Computed values

compound	space group	method	result
Mg2SnBi	P1	r2SCAN+rVV10	ħω_p 0.94 eV; √⟨v_F²⟩ 4.15 ×10⁵ m/s; ρλ 248 ×10⁻¹⁶ Ω m²; minimum unscreened plasma frequency 0.65 eV; highest plasma frequency ω_p in any direction 1.29 eV; resistivity–mean free path product along the best axis 142 ×10⁻¹⁶ Ω m²
Cu₂Si	Cmcm, #63	DFT (r2SCAN)	ħω_p 5.37 eV; √⟨v_F²⟩ 8.89 ×10⁵ m/s; ρλ 16.0 ×10⁻¹⁶ Ω m²; minimum unscreened plasma frequency 4.15 eV; highest plasma frequency ω_p in any direction 7.08 eV; resistivity–mean free path product along the best axis 9.74 ×10⁻¹⁶ Ω m²
Ru₃SnTi₂	P4/mmm, #123	DFT (r2SCAN)	ħω_p 2.49 eV; √⟨v_F²⟩ 4.01 ×10⁵ m/s; ρλ 38.5 ×10⁻¹⁶ Ω m²; minimum unscreened plasma frequency 0.91 eV; highest plasma frequency ω_p in any direction 2.99 eV; resistivity–mean free path product along the best axis 27.4 ×10⁻¹⁶ Ω m²
BaMgGa2Al2	P-3m1	DFT (r2SCAN)	ħω_p 5.39 eV; √⟨v_F²⟩ 7.26 ×10⁵ m/s; ρλ 13.4 ×10⁻¹⁶ Ω m²; minimum unscreened plasma frequency 3.33 eV; highest plasma frequency ω_p in any direction 6.17 eV; resistivity–mean free path product along the best axis 10.8 ×10⁻¹⁶ Ω m²
MnSiTi	Pnma, #62	DFT (r2SCAN)	ħω_p 0.90 eV; √⟨v_F²⟩ 1.51 ×10⁵ m/s; ρλ 101 ×10⁻¹⁶ Ω m²; minimum unscreened plasma frequency 0.85 eV; highest plasma frequency ω_p in any direction 0.94 eV; resistivity–mean free path product along the best axis 91.6 ×10⁻¹⁶ Ω m²
Al₂BaMg₁₀	Fmmm, #69	DFT (r2SCAN)	ħω_p 4.38 eV; √⟨v_F²⟩ 6.91 ×10⁵ m/s; ρλ 19.1 ×10⁻¹⁶ Ω m²; minimum unscreened plasma frequency 3.59 eV; highest plasma frequency ω_p in any direction 5.29 eV; resistivity–mean free path product along the best axis 14.6 ×10⁻¹⁶ Ω m²
Al₂GeMo₃Si₃	C2, #5	DFT (r2SCAN)	ħω_p 2.67 eV; √⟨v_F²⟩ 2.67 ×10⁵ m/s; ρλ 21.2 ×10⁻¹⁶ Ω m²; minimum unscreened plasma frequency 2.12 eV; highest plasma frequency ω_p in any direction 3.47 eV; resistivity–mean free path product along the best axis 14.0 ×10⁻¹⁶ Ω m²
Ge₄Ir₃La₂Nb	P-4m2, #115	DFT (r2SCAN)	ħω_p 3.37 eV; √⟨v_F²⟩ 3.52 ×10⁵ m/s; ρλ 17.4 ×10⁻¹⁶ Ω m²; minimum unscreened plasma frequency 2.22 eV; highest plasma frequency ω_p in any direction 3.82 eV; resistivity–mean free path product along the best axis 14.5 ×10⁻¹⁶ Ω m²
AlRu₂Sn	Fm-3m, #225	DFT (r2SCAN)	ħω_p 5.94 eV; √⟨v_F²⟩ 8.24 ×10⁵ m/s; ρλ 11.9 ×10⁻¹⁶ Ω m²
In₂La₃Sc	Cmmm, #65	DFT (r2SCAN)	ħω_p 2.31 eV; √⟨v_F²⟩ 2.65 ×10⁵ m/s; ρλ 26.6 ×10⁻¹⁶ Ω m²; minimum unscreened plasma frequency 2.28 eV; highest plasma frequency ω_p in any direction 2.36 eV; resistivity–mean free path product along the best axis 25.4 ×10⁻¹⁶ Ω m²
HfTiZn	P4/nmm, #129	DFT (r2SCAN)	ħω_p 3.79 eV; √⟨v_F²⟩ 3.32 ×10⁵ m/s; ρλ 12.3 ×10⁻¹⁶ Ω m²; minimum unscreened plasma frequency 2.85 eV; highest plasma frequency ω_p in any direction 4.18 eV; resistivity–mean free path product along the best axis 10.3 ×10⁻¹⁶ Ω m²
BaSn₂Zn₂	P4/nmm, #129	DFT (r2SCAN)	ħω_p 4.67 eV; √⟨v_F²⟩ 9.58 ×10⁵ m/s; ρλ 24.1 ×10⁻¹⁶ Ω m²; minimum unscreened plasma frequency 1.92 eV; highest plasma frequency ω_p in any direction 5.56 eV; resistivity–mean free path product along the best axis 17.8 ×10⁻¹⁶ Ω m²
ScTiZr₄	C2/c, #15	DFT (r2SCAN)	ħω_p 2.29 eV; √⟨v_F²⟩ 2.06 ×10⁵ m/s; ρλ 20.6 ×10⁻¹⁶ Ω m²; minimum unscreened plasma frequency 1.54 eV; highest plasma frequency ω_p in any direction 2.96 eV; resistivity–mean free path product along the best axis 13.1 ×10⁻¹⁶ Ω m²
Ag₄CeMg₂	I4/mmm, #139	DFT (r2SCAN)	ħω_p 4.36 eV; √⟨v_F²⟩ 5.11 ×10⁵ m/s; ρλ 14.5 ×10⁻¹⁶ Ω m²; minimum unscreened plasma frequency 4.30 eV; highest plasma frequency ω_p in any direction 4.49 eV; resistivity–mean free path product along the best axis 13.5 ×10⁻¹⁶ Ω m²
ordered Ta₀.₃₇₅Nb₀.₆₂₅	P4/mmm, #123	DFT (r2SCAN)	ħω_p 8.12 eV; √⟨v_F²⟩ 5.81 ×10⁵ m/s; ρλ 4.58 ×10⁻¹⁶ Ω m²; minimum unscreened plasma frequency 7.76 eV; highest plasma frequency ω_p in any direction 8.30 eV; resistivity–mean free path product along the best axis 4.31 ×10⁻¹⁶ Ω m²
Au₄GaGe₃La₂	P-4m2, #115	DFT (r2SCAN)	ħω_p 4.63 eV; √⟨v_F²⟩ 6.67 ×10⁵ m/s; ρλ 16.6 ×10⁻¹⁶ Ω m²; minimum unscreened plasma frequency 3.70 eV; highest plasma frequency ω_p in any direction 5.03 eV; resistivity–mean free path product along the best axis 14.3 ×10⁻¹⁶ Ω m²
MgSc₈	Fmmm, #69	DFT (r2SCAN)	ħω_p 1.69 eV; √⟨v_F²⟩ 1.96 ×10⁵ m/s; ρλ 35.8 ×10⁻¹⁶ Ω m²; minimum unscreened plasma frequency 1.39 eV; highest plasma frequency ω_p in any direction 1.99 eV; resistivity–mean free path product along the best axis 26.8 ×10⁻¹⁶ Ω m²
LaSc2ZrO	P4/mmm	DFT (r2SCAN)	ħω_p 3.37 eV; √⟨v_F²⟩ 2.81 ×10⁵ m/s; ρλ 14.2 ×10⁻¹⁶ Ω m²; minimum unscreened plasma frequency 3.04 eV; highest plasma frequency ω_p in any direction 3.52 eV; resistivity–mean free path product along the best axis 13.8 ×10⁻¹⁶ Ω m²
AmScSe₃	Cmcm, #63	DFT (r2SCAN)	ħω_p 1.26 eV; √⟨v_F²⟩ 1.69 ×10⁵ m/s; ρλ 56.4 ×10⁻¹⁶ Ω m²; minimum unscreened plasma frequency 1.09 eV; highest plasma frequency ω_p in any direction 1.41 eV; resistivity–mean free path product along the best axis 41.6 ×10⁻¹⁶ Ω m²
Pd14CuSn	Amm2	DFT (r2SCAN)	ħω_p 3.66 eV; √⟨v_F²⟩ 2.62 ×10⁵ m/s; ρλ 11.8 ×10⁻¹⁶ Ω m²; minimum unscreened plasma frequency 2.82 eV; highest plasma frequency ω_p in any direction 4.22 eV; resistivity–mean free path product along the best axis 8.84 ×10⁻¹⁶ Ω m²
La₂Ni₃RuSb₄	P-4m2, #115	DFT (r2SCAN)	ħω_p 3.26 eV; √⟨v_F²⟩ 4.32 ×10⁵ m/s; ρλ 22.2 ×10⁻¹⁶ Ω m²; minimum unscreened plasma frequency 2.57 eV; highest plasma frequency ω_p in any direction 3.55 eV; resistivity–mean free path product along the best axis 18.6 ×10⁻¹⁶ Ω m²
WCo3	Pmmn	DFT (r2SCAN)	ħω_p 2.58 eV; √⟨v_F²⟩ 2.18 ×10⁵ m/s; ρλ 17.8 ×10⁻¹⁶ Ω m²; minimum unscreened plasma frequency 2.27 eV; highest plasma frequency ω_p in any direction 2.85 eV; resistivity–mean free path product along the best axis 14.8 ×10⁻¹⁶ Ω m²
AgHf₂Mo	P4/mmm, #123	DFT (r2SCAN)	ħω_p 4.76 eV; √⟨v_F²⟩ 4.75 ×10⁵ m/s; ρλ 10.9 ×10⁻¹⁶ Ω m²; minimum unscreened plasma frequency 4.60 eV; highest plasma frequency ω_p in any direction 5.05 eV; resistivity–mean free path product along the best axis 10.2 ×10⁻¹⁶ Ω m²
ScCoAs2	P4/nmm	DFT (r2SCAN)	ħω_p 4.29 eV; √⟨v_F²⟩ 4.57 ×10⁵ m/s; ρλ 13.6 ×10⁻¹⁶ Ω m²; minimum unscreened plasma frequency 2.97 eV; highest plasma frequency ω_p in any direction 4.82 eV; resistivity–mean free path product along the best axis 11.2 ×10⁻¹⁶ Ω m²
Y3IrAl3SnSi	P-6	DFT (r2SCAN)	ħω_p 2.85 eV; √⟨v_F²⟩ 5.11 ×10⁵ m/s; ρλ 31.9 ×10⁻¹⁶ Ω m²; minimum unscreened plasma frequency 2.70 eV; highest plasma frequency ω_p in any direction 3.14 eV; resistivity–mean free path product along the best axis 23.3 ×10⁻¹⁶ Ω m²
InNSc₂Zr	P4/mmm, #123	DFT (r2SCAN)	ħω_p 3.59 eV; √⟨v_F²⟩ 4.24 ×10⁵ m/s; ρλ 16.4 ×10⁻¹⁶ Ω m²; minimum unscreened plasma frequency 3.42 eV; highest plasma frequency ω_p in any direction 3.90 eV; resistivity–mean free path product along the best axis 14.9 ×10⁻¹⁶ Ω m²
Sc3Pd2In3	P-62m	DFT (r2SCAN)	ħω_p 3.86 eV; √⟨v_F²⟩ 4.43 ×10⁵ m/s; ρλ 15.9 ×10⁻¹⁶ Ω m²; minimum unscreened plasma frequency 2.94 eV; highest plasma frequency ω_p in any direction 5.24 eV; resistivity–mean free path product along the best axis 9.20 ×10⁻¹⁶ Ω m²
Mg₂Pd₃Y	P4/mmm, #123	DFT (r2SCAN)	ħω_p 6.13 eV; √⟨v_F²⟩ 7.72 ×10⁵ m/s; ρλ 10.7 ×10⁻¹⁶ Ω m²; minimum unscreened plasma frequency 5.92 eV; highest plasma frequency ω_p in any direction 6.53 eV; resistivity–mean free path product along the best axis 9.30 ×10⁻¹⁶ Ω m²
Ag₅AlGa	Cmcm, #63	DFT (r2SCAN)	ħω_p 5.87 eV; √⟨v_F²⟩ 9.77 ×10⁵ m/s; ρλ 14.9 ×10⁻¹⁶ Ω m²; minimum unscreened plasma frequency 4.81 eV; highest plasma frequency ω_p in any direction 6.37 eV; resistivity–mean free path product along the best axis 12.7 ×10⁻¹⁶ Ω m²
AsPtY	P6₃/mmc, #194	DFT (r2SCAN)	ħω_p 3.00 eV; √⟨v_F²⟩ 5.39 ×10⁵ m/s; ρλ 31.3 ×10⁻¹⁶ Ω m²; minimum unscreened plasma frequency 2.74 eV; highest plasma frequency ω_p in any direction 3.46 eV; resistivity–mean free path product along the best axis 20.6 ×10⁻¹⁶ Ω m²
Sr2Ga2Al	C2/m	DFT (r2SCAN)	ħω_p 2.62 eV; √⟨v_F²⟩ 3.85 ×10⁵ m/s; ρλ 29.7 ×10⁻¹⁶ Ω m²; minimum unscreened plasma frequency 1.61 eV; highest plasma frequency ω_p in any direction 3.39 eV; resistivity–mean free path product along the best axis 17.3 ×10⁻¹⁶ Ω m²
AsP₃Sc₈Te₃	R-3m, #166	DFT (r2SCAN)	ħω_p 2.47 eV; √⟨v_F²⟩ 3.19 ×10⁵ m/s; ρλ 28.7 ×10⁻¹⁶ Ω m²; minimum unscreened plasma frequency 1.46 eV; highest plasma frequency ω_p in any direction 2.84 eV; resistivity–mean free path product along the best axis 22.1 ×10⁻¹⁶ Ω m²